Relaxed structures from a DFT study of the step OMe* + H* → MeOH (earlier: MeOH dissociates at a bond to H) on bare Mo(110)

They can include metastable forms, forms that only their symmetry keeps from distorting, and reference structures, such as a clean host or a free molecule. Many lattices were held, and may come from another functional. Learned potentials proposed many of the starting structures, and made any amorphous part.

A slab (1 C, 4 H, 64 Mo and 1 O atoms), relaxed in r2SCAN+rVV10 with the first 32 atoms held:
70
Lattice="10.8912 0 0 -3.6304 10.2683 0 0 0 20" pbc="T T F"
Mo 0.908 1.284 4.75
Mo 3.63 1.284 4.75
Mo 6.353 1.284 4.75
Mo 9.076 1.284 4.75
Mo 0 3.851 4.75
Mo 2.723 3.851 4.75
Mo 5.446 3.851 4.75
Mo 8.168 3.851 4.75
Mo -0.908 6.418 4.75
Mo 1.815 6.418 4.75
Mo 4.538 6.418 4.75
Mo 7.261 6.418 4.75
Mo -1.815 8.985 4.75
Mo 0.908 8.985 4.75
Mo 3.63 8.985 4.75
Mo 6.353 8.985 4.75
Mo 0 0 6.973
Mo 2.723 0 6.973
Mo 5.446 0 6.973
Mo 8.168 0 6.973
Mo -0.908 2.567 6.973
Mo 1.815 2.567 6.973
Mo 4.538 2.567 6.973
Mo 7.261 2.567 6.973
Mo -1.815 5.134 6.973
Mo 0.908 5.134 6.973
Mo 3.63 5.134 6.973
Mo 6.353 5.134 6.973
Mo -2.723 7.701 6.973
Mo 0 7.701 6.973
Mo 2.723 7.701 6.973
Mo 5.446 7.701 6.973
Mo 0.903 1.281 9.198
Mo 3.613 1.28 9.191
Mo 6.347 1.288 9.219
Mo 9.082 1.277 9.183
Mo -0.004 3.847 9.195
Mo 2.718 3.849 9.203
Mo 5.446 3.856 9.218
Mo 8.16 3.857 9.214
Mo -0.91 6.419 9.205
Mo 1.814 6.42 9.191
Mo 4.542 6.421 9.202
Mo 7.259 6.434 9.187
Mo -1.819 8.983 9.202
Mo 0.91 8.986 9.206
Mo 3.638 8.986 9.194
Mo 6.355 8.985 9.201
Mo 0.002 0.011 11.316
Mo 2.713 0.031 11.343
Mo 8.15 0.013 11.329
Mo 7.35 2.504 11.35
Mo 1.827 2.596 11.322
Mo 9.963 2.579 11.328
Mo -1.811 5.145 11.311
Mo 0.895 5.139 11.336
Mo 3.533 5.193 11.326
Mo -0.002 7.707 11.317
Mo 2.719 7.709 11.333
Mo 5.458 7.652 11.325
Mo 8.161 7.703 11.321
Mo 1.839 10.238 11.328
Mo 4.487 2.613 11.399
Mo 6.299 5.138 11.372
H 4.192 0.903 12.451
O 6.046 3.438 12.748
C 6.093 3.383 14.183
H 5.99 2.341 14.497
H 7.052 3.785 14.521
H 5.271 3.981 14.584

A slab (1 C, 4 H, 64 Mo and 1 O atoms), relaxed in rev-vdW-DF2 with the first 32 atoms held:
70
Lattice="10.8912 0 0 -3.6304 10.2683 0 0 0 20" pbc="T T F"
Mo 0.908 1.284 4.75
Mo 3.63 1.284 4.75
Mo 6.353 1.284 4.75
Mo 9.076 1.284 4.75
Mo 0 3.851 4.75
Mo 2.723 3.851 4.75
Mo 5.446 3.851 4.75
Mo 8.168 3.851 4.75
Mo -0.908 6.418 4.75
Mo 1.815 6.418 4.75
Mo 4.538 6.418 4.75
Mo 7.261 6.418 4.75
Mo -1.815 8.985 4.75
Mo 0.908 8.985 4.75
Mo 3.63 8.985 4.75
Mo 6.353 8.985 4.75
Mo 0 0 6.973
Mo 2.723 0 6.973
Mo 5.446 0 6.973
Mo 8.168 0 6.973
Mo -0.908 2.567 6.973
Mo 1.815 2.567 6.973
Mo 4.538 2.567 6.973
Mo 7.261 2.567 6.973
Mo -1.815 5.134 6.973
Mo 0.908 5.134 6.973
Mo 3.63 5.134 6.973
Mo 6.353 5.134 6.973
Mo -2.723 7.701 6.973
Mo 0 7.701 6.973
Mo 2.723 7.701 6.973
Mo 5.446 7.701 6.973
Mo 0.904 1.281 9.193
Mo 3.613 1.281 9.186
Mo 6.346 1.289 9.213
Mo 9.081 1.278 9.179
Mo -0.004 3.847 9.19
Mo 2.72 3.848 9.197
Mo 5.446 3.854 9.211
Mo 8.158 3.857 9.21
Mo -0.911 6.419 9.199
Mo 1.813 6.42 9.185
Mo 4.543 6.421 9.197
Mo 7.258 6.434 9.182
Mo -1.819 8.983 9.196
Mo 0.91 8.986 9.2
Mo 3.637 8.985 9.189
Mo 6.355 8.985 9.195
Mo -0.001 0.011 11.31
Mo 2.713 0.03 11.336
Mo 8.154 0.009 11.323
Mo 7.349 2.504 11.342
Mo 1.824 2.595 11.315
Mo 9.966 2.578 11.323
Mo -1.814 5.147 11.305
Mo 0.893 5.14 11.33
Mo 3.534 5.193 11.316
Mo -0.002 7.707 11.31
Mo 2.718 7.708 11.328
Mo 5.457 7.657 11.318
Mo 8.162 7.702 11.316
Mo 1.839 10.238 11.32
Mo 4.493 2.617 11.394
Mo 6.295 5.133 11.366
H 4.191 0.901 12.454
O 6.053 3.434 12.756
C 6.101 3.378 14.199
H 5.995 2.328 14.515
H 7.068 3.782 14.538
H 5.273 3.983 14.601

A slab (1 C, 4 H, 64 Mo and 1 O atoms), relaxed in PBEsol with the first 32 atoms held:
70
Lattice="10.8912 0 0 -3.6304 10.2683 0 0 0 20" pbc="T T F"
Mo 0.908 1.284 4.75
Mo 3.63 1.284 4.75
Mo 6.353 1.284 4.75
Mo 9.076 1.284 4.75
Mo 0 3.851 4.75
Mo 2.723 3.851 4.75
Mo 5.446 3.851 4.75
Mo 8.168 3.851 4.75
Mo -0.908 6.418 4.75
Mo 1.815 6.418 4.75
Mo 4.538 6.418 4.75
Mo 7.261 6.418 4.75
Mo -1.815 8.985 4.75
Mo 0.908 8.985 4.75
Mo 3.63 8.985 4.75
Mo 6.353 8.985 4.75
Mo 0 0 6.973
Mo 2.723 0 6.973
Mo 5.446 0 6.973
Mo 8.168 0 6.973
Mo -0.908 2.567 6.973
Mo 1.815 2.567 6.973
Mo 4.538 2.567 6.973
Mo 7.261 2.567 6.973
Mo -1.815 5.134 6.973
Mo 0.908 5.134 6.973
Mo 3.63 5.134 6.973
Mo 6.353 5.134 6.973
Mo -2.723 7.701 6.973
Mo 0 7.701 6.973
Mo 2.723 7.701 6.973
Mo 5.446 7.701 6.973
Mo 0.903 1.281 9.17
Mo 3.613 1.28 9.161
Mo 6.345 1.289 9.189
Mo 9.081 1.278 9.156
Mo -0.004 3.847 9.167
Mo 2.72 3.847 9.175
Mo 5.446 3.855 9.186
Mo 8.159 3.859 9.187
Mo -0.91 6.419 9.176
Mo 1.813 6.42 9.162
Mo 4.543 6.421 9.174
Mo 7.259 6.434 9.159
Mo -1.82 8.982 9.173
Mo 0.91 8.986 9.177
Mo 3.637 8.986 9.166
Mo 6.355 8.985 9.173
Mo -0.002 0.012 11.256
Mo 2.713 0.031 11.28
Mo 8.153 0.011 11.267
Mo 7.344 2.509 11.291
Mo 1.825 2.595 11.262
Mo 4.498 2.618 11.339
Mo 9.965 2.578 11.267
Mo -1.809 5.147 11.252
Mo 0.896 5.139 11.276
Mo 6.293 5.129 11.311
Mo 3.533 5.193 11.264
Mo 0 7.705 11.257
Mo 2.719 7.706 11.273
Mo 5.456 7.655 11.264
Mo 8.162 7.702 11.261
Mo 1.838 10.237 11.267
H 4.18 0.909 12.367
O 6.051 3.434 12.685
C 6.102 3.38 14.118
H 5.998 2.329 14.438
H 7.07 3.786 14.458
H 5.274 3.984 14.526
